When the reaction HfBr3(g) + e⁻ → HfBr2⁺(g) + Br⁻(g) + e⁻ is calculated with PBE0-D3(BJ)//ωB97X-D3(BJ) (remark: not checked against measurements), the 0 K thermochemical limit for the reaction is 8.59 eV.
We ran r²SCAN-D4//ωB97X-D3(BJ) on the gas-phase dissociative ionization e⁻ + EtPO3H2 → CH2P(O)(OH)2⁺ (rearranged) + CH3 + 2 e⁻ (parent molecule: ethylphosphonic acid) (remark: not checked against measurements) and found that its 0 K thermochemical limit for the reaction is 11.79 eV.
When the gas-phase electron–WClBr2 collision process yielding the WClBr⁺ fragment ion, a neutral Br atom and 2 free electrons is calculated with r²SCAN-D4//ωB97X-D3(BJ) (remark: not checked against measurements), the 0 K thermochemical limit for the reaction is 11.73 eV.
When the gas-phase dissociative ionization e⁻ + PhPO3H2 → C6H6O2P⁺ (SMILES O=[P](O)c1ccccc1) + OH + 2 e⁻ (parent molecule: phenylphosphonic acid) is calculated with B2GP-PLYP-D3(BJ)//ωB97X-D3(BJ) (remark: not checked against measurements), the 0 K thermochemical limit for the reaction is 11.84 eV.
We ran ωB97M-V//ωB97X-D3(BJ) on the gas-phase ion-pair formation e⁻ + BH(OMe) → BH⁻ + OCH3⁺ (rearranged) + e⁻ (remark: not checked against measurements) and found that its 0 K thermochemical limit for the reaction is 12.03 eV.
We ran CCSD(T)//ωB97X-D3(BJ) on the dipolar dissociation (DD) channel e⁻ + AlCl(NH2)2 → [NH2]⁻ + [AlCl(NH2)]⁺ + e⁻ (gas phase) (remark: not checked against measurements) and found that its 0 K thermochemical limit for the reaction is 11.17 eV.
When the gas-phase EI fragmentation pathway InCl3(OH2) + e⁻ → InCl2(OH2) + Cl⁺ + 2e⁻ is calculated with PBE0-D3(BJ)//ωB97X-D3(BJ) (remark: not checked against measurements), the 0 K thermochemical limit for the reaction is 16.74 eV.
We ran CCSD(T)//ωB97X-D3(BJ) on the gas-phase EI fragmentation pathway MoF(OH) + e⁻ → Mo(OH) + F⁺ + 2e⁻ (remark: not checked against measurements) and found that its 0 K thermochemical limit for the reaction is 22.74 eV.
We ran B2GP-PLYP-D3(BJ)//ωB97X-D3(BJ) on the gas-phase dissociative ionization e⁻ + ZnH(SiMe3) → ZnH + SiMe3⁺ + 2 e⁻ (remark: not checked against measurements) and found that its 0 K thermochemical limit for the reaction is 9.02 eV.
We ran PBE0-D3(BJ)//ωB97X-D3(BJ) on the gas-phase dissociative ionization e⁻ + HfCl2(NMe2) → HfCl2⁺ + NMe2 + 2 e⁻ (remark: not checked against measurements) and found that its 0 K thermochemical limit for the reaction is 11.51 eV.
We ran r²SCAN-D4//ωB97X-D3(BJ) on the gas-phase ion-pair formation e⁻ + Ge(tBu)Cl3 → GeCl3⁻ + tBu⁺ + e⁻ (remark: not checked against measurements) and found that its 0 K thermochemical limit for the reaction is 5.83 eV.
We ran PBE0-D3(BJ)//ωB97X-D3(BJ) on the electron-attachment-induced cleavage of vapor-phase SiF2(OH)2 into neutral SiF(OH)2 and the atomic fluorine anion (remark: not checked against measurements) and found that its 0 K thermochemical limit for the reaction is 3.55 eV.